DFT results

SCAN predicts that TaW2N3 (P-3m1) (at 9 GPa) has an electronic density of states near the Fermi level (within about 0.2 eV) of 0.452 states/eV per atom.